Calculated properties

At the r²SCAN level, KLiBa2Ir2O9 (P63/mmc) shows a volumetric mass density of 6.64 g/cm^3 and a cohesive energy of 4.79 eV atom⁻¹.

At the r²SCAN level, PdIn$_2$GeS$_4$ (#1) shows a total magnetic moment per atom of 0.00 μB per atom.

At the strained cells' stresses (r2SCAN+rVV10) level, In$_4$Se$_5$ (#5) (temperature: 600, carriers: electrons, doping: 19) shows a longitudinal elastic constant supplied to AMSET of 50 GPa.

At the r²SCAN level, YRe$_2$AlC (#63) shows a V/N of 16.1 Å³ per atom.

According to rev-vdW-DF2, HfGeTe$_4$ (#36) has an E$_f$ of -0.45 eV atom⁻¹.

At the r2SCAN+rVV10 level, the (110) surface of Na$_3$Li$_3$Sb$_2$F$_{12}$ (#230) (remark: perhaps lowered by a distortion) shows a surface energy per unit area of 0.35 J/m^2.

At the AMSET without the carriers' screening of phonons (r2SCAN's bands fitted to HSE06's, with spin-orbit coupling) level, BiRhTe (#198) (temperature: 600, bands: hse06, carriers: holes, doping: 19) shows a relative contribution of polar optical phonons to hole scattering in the pure crystal at 600 K of 78 %, a hole POP scattering rate at 600 K (undoped crystal) of 20.2 per ps and a p-type Seebeck coefficient S (10¹⁹ cm⁻³, 600 K, AMSET) of 298 μV/K.

At the DD-RSH-CAM with spin-orbit coupling level, GeSi$_2$ (#119) shows a calculated band gap of 0.95 eV.